DFT results

- TiN(111) with a full monolayer of NH in the next-layer N positions, reaction N-H* + ZnEt2 → N-ZnEt* + C2H6 (first ligand exchange), slab model with a 0.93 nm² lateral cell: r2SCAN+rVV10 (remark: not checked against measurements) ΔE_ads before reaction (negative if bound) -0.60 eV, reaction energy ΔE, separated reactants → separated products -1.53 eV, reaction energy excluding product desorption (separated reactants to adsorbed products) -1.82 eV, energy needed to release the adsorbed product into the gas phase 0.29 eV
- β-Si3N4(0001) at a coverage of 6.0 F nm⁻² plus 6.0 NH nm⁻², ligand transfer F* + SiCl2(CH3)2 → Cl* + SiFCl(CH3)2, which hands Cl to a top Si atom (originally bonded to 3 N and 1 F), periodic surface cell, 1.50 nm² in area: r2SCAN+rVV10 (remark: not checked against measurements) adsorption energy of the reactant in the initial state, negative when bound -0.42 eV, overall reaction energy, separated reactants to separated products 0.19 eV, E(adsorbed products) − E(separated reactants) -0.35 eV, energy of the desorbed gaseous product relative to its adsorbed state 0.54 eV
- Si(111) surface covered with adsorbed hydrogen, reaction GeCl4(g) + H* → GeCl3* + HCl(g) (exchange with a surface group; the two bonds swap partners) at a surface Si atom, slab model with a 1.15 nm² lateral cell: HSE06-D3(BJ)//r2SCAN+rVV10 (remark: not checked against measurements) ΔE_ads before reaction (negative if bound) -0.43 eV, reaction energy ΔE, separated reactants → separated products -0.42 eV, reaction energy excluding product desorption (separated reactants to adsorbed products) -0.68 eV, energy needed to release the adsorbed product into the gas phase 0.26 eV
- α-cristobalite SiO2(101) with 2.4 OSiMe3 and 2.4 OH per nm², reaction O-H* + AlMe3 → O-AlMe2* + CH4 (first ligand exchange), 1.63 nm² cell: HSE06-D3(BJ)//r2SCAN+rVV10 (remark: not checked against measurements) pre-reaction adsorption energy (negative = energetically favorable) -0.95 eV, overall reaction energy ΔE (isolated reactants → isolated products) -2.15 eV, energy change on going from infinitely separated reactants to surface-bound products, before any desorb -1.96 eV
- Ge(111) surface covered with adsorbed hydrogen, reaction GaCH3(g) + H* → GaH(CH3)* (insertion in a surface bond) at a surface Ge atom, slab model with a 1.25 nm² lateral cell: rev-vdW-DF2//r2SCAN+rVV10 (remark: not checked against measurements) ΔE_ads before reaction (negative if bound) -0.24 eV, overall reaction energy, from the separated reactants to the product -1.23 eV
- diamond(111) with one H on each top C atom, etch step (*C)3CH + CH3(g) → (*C)3C• + CH4(g) (CH3• taking H), simulation box with 0.88 nm² in-plane area: r2SCAN+rVV10 (remark: not checked against measurements) energy of adsorption before reaction (negative = favourable) -0.12 eV, overall reaction energy (isolated reactants to isolated products) -0.28 eV, final-state energy relative to the separated reactants (products still adsorbed) -0.43 eV, energy required to desorb the volatile reaction product 0.15 eV
- clean GaN(11-20) surface, reaction AsH3(g) → AsH2* + H* (dissociative adsorption; AsH2 goes to the Ga atom and H to the N atom) at two bonded surface atoms (bare Ga and bare N), simulation box cross-sectional area: 1.14 nm2: RPBE//r2SCAN+rVV10 (remark: not checked against measurements) pre-reaction adsorption energy (negative = energetically favorable) -0.17 eV, ΔE from reactants at infinite separation to product -1.07 eV
- unpassivated Cu(110) surface, reaction H2 → H* + H* (dissociative adsorption), slab model with a 1.08 nm² lateral cell: r2SCAN+rVV10 (remark: not checked against measurements) ΔE_ads before reaction (negative if bound) -0.17 eV, overall reaction energy, from the separated reactants to the product -0.62 eV